Hf2BI [P63/mmc] by r²SCAN -> density 10.57 g/cm³, energy above competing phases 141 meV/atom, cohesive energy 5.67 eV/atom, states at Fermi level 0.23 per eV per atom